Q: What does r2SCAN + Landauer transport give for molybdenum impurity at the Σ5 (210)[001] symmetric tilt boundary in fcc iridium (occupying Ir lattice sites, 6.05 solutes per nm²) (remark: this method missed its lab check on pure metals' clean boundaries; may not be converged)?
A: The ΔRA relative to the clean boundary is 0.524 fΩ m², the specific resistance is 0.980 fΩ m², the mean reflection coefficient for electrons is 66.8 % and the Landauer conductance divided by cross-sectional area is 0.6815 ×10¹⁵ S/m².

Task: estimate the RPBE on PBEsol geometries result for Mo on W's site at the 1/2⟨111⟩ 71° mixed dislocation in cubic W (Im-3m) (b = 1/2⟨111⟩, line direction ⟨111⟩, slip plane (110), defect spacing of 8.2 Å along the line) (remark: the same calculation in r2SCAN missed its lab check).
Answer: segregation energy to the dislocation, sign chosen so that positive means attraction 0.11 eV

Task: estimate the one-shot HSE06 on r2SCAN+rVV10 orbitals and geometries result for a free-standing (011) slab of polar orthorhombic (Pca21) Hf0.5Zr0.5O2 with 8 cation layers (2 H2O adsorbed for every 37 Å² of each face, alternately stacked Hf and Zr planes, polar direction parallel to c) (remark: not checked against measurements).
Answer: E_rel of the parent crystal (reference: bulk monoclinic P21/c) 66.1 meV per cation

Task: estimate the r2SCAN+rVV10 result for the reaction BuSH → SBu* + H* (by S-H scission, on the surface's metal atoms; BuSH = butanethiol) on Cu(100), with half a layer of Cl in fourfold hollows (c(2×2)) (cell footprint 1.01 nm²) (remark: this method missed its lab check on barriers; other bonds change too).
Answer: surface reaction barrier starting from the adsorbed state 1.58 eV and E_TS relative to the separated reactants 1.15 eV

Task: estimate the r2SCAN result for a free-standing 0.42 nm diameter [100] nanowire of NiSi (Pnma) (6 atoms per repeat, as Ni3Si3) (remark: this method missed its lab check on elements' work functions; partly reconstructed from the ideal cut; counted from a Fermi level inside its gap).
Answer: work function Φ 4.60 eV

Q: What does HISS give for an N vacancy near the interface of Al2O3 on GaN(0001) (4.1 Å into the GaN from interface 1, the Ga face, (0001), of GaN against Al2O3, at a site bonded to 4 Ga) (remark: one site in one model; the same calculation in HSE06 missed its lab check)?
A: The U_eff (q = +2) is -0.05 eV, the U_eff (q = +1) is 2.61 eV and the U_eff (q = 0) is 0.06 eV.

Task: estimate the r2SCAN+rVV10 result for HfCl4 adsorbed on a full inhibitor layer of (dimethylamino)trimethylsilane (bound by SiMe3(NMe2) + H* → SiC3H9* + C2H7N; 2.8 per nm²) on OH-covered Cu2O(100) (5.6 bridging OH per nm²), a model for native Cu oxide (cell footprint 1.43 nm²).
Answer: closest Hf···H contact, Hf of the molecule to H of an inhibitor 2.91 Å, vertical distance of the precursor's Hf above the undisturbed layer's highest heavy atom 3.5 Å and q_Bader of the adsorbed molecule 0.00 e

Q: What does r2SCAN+rVV10 give for the reaction O-H* + MoCl5 → O-MoCl4* + HCl at a full inhibitor layer of aniline (bound by aniline + OH* → C6H6N* + H2O; 4.2 per nm²) on amorphous HfO2 film surface with an areal OH density of 6.7/nm² (cell footprint 1.19 nm²) (remark: one patch of a glass that a learned potential made)?
A: The net Bader charge of the reacting O atom at the TS is -1.21 e, the net Bader charge of the reacting H atom at the TS is 0.41 e, the net Bader charge of the reacting Mo atom at the TS is 1.96 e and the net Bader charge of the reacting Cl atom at the TS is -0.41 e.

Q: What does HISS give for defect complex of an oxygen vacancy and an added hydrogen atom near the a-Al2O3/a-In3GaZn2O8 heterointerface (0.6 angstroms inside the In3GaZn2O8 (amorphous) from interface 2) (remark: one site in one model; shallow levels aren't counted; the passivant doesn't stay bonded at the defect)?
A: The preferred charge state for a Fermi level at the valence band top of amorphous In3GaZn2O8 is 3 e and the stable defect charge for the Fermi level at the bottom of the conduction band of amorphous In3GaZn2O8 is 1 e.

Task: estimate the r2SCAN result for one F atom replacing one O atom in amorphous In-Ga oxide (In:Ga atomic ratio 1:2) (O site originally coordinated by two Ga (1.81, 1.86 Å) and one In (2.06 Å), Fermi level at the CBM, referenced to ½F2 and ½O2) (remark: a learned potential made the glass; not checked against measurements; one site in one model; the ion has left its site, so it's more like an interstitial near a neutral vacancy).
Answer: E_f (q = -1) 0.64 eV

Task: estimate the HSE06 on r2SCAN+rVV10 geometries result for rock salt GaN with Yb on 16.7% of the cation sites (stress-free, one quasi-random Ga40Yb8N48 cell) (remark: this method missed its lab check; 4f levels left out).
Answer: theoretical E_gap (counting any defect levels) 2.5 eV

Task: estimate the r2SCAN result for tetragonal (P42/nmc) ZrO2 with Fe on 12.5% of the cation sites and compensating vacancies on 3.12% of the O sites (stress-free, one quasi-random Zr28Fe4O62 cell) (remark: not checked against measurements; the tetragonal cell is distorted, and is tetragonal only on average).
Answer: mean high-frequency relative permittivity 5.19